Computed values

Calculations on zinc(II) oxide (ZnO) (P3m1) (+3.6% biaxial strain in the (0001) plane, other dimensions held) with HSE06 yield a computed smallest direct gap of 2.304 eV and a median energy of the optical transitions of 9.321 eV. When unstrained ZnO (P63mc) is measured, the band gap is 3.2 eV (300 K).
With MACE-MPA-0 (machine-learned potential), we obtain for the Ni-Pd compound Ni₂Pd₅ (C2/m) a formation energy of 0.0 eV/atom.
With mBEEF, we obtain for the Pt-Ni-Mg compound Pt₃Ni₃Mg₂ (Pmmm) a density of states within about 0.2 eV of the Fermi level of 0.561 states/eV per atom, a spin polarisation near the Fermi level of -50.44 % and a largest spin moment on one atom of 0.819 μB.
With HSE06, we obtain for the calcium nickel oxide Ca₂NiO₄ (I4/mmm) (spins alternating (001) planes) (remark: doubtful: the run may have ended in a false, metastable or unconverged electronic or spin state) a magnetic moment of 0.0 μB/atom.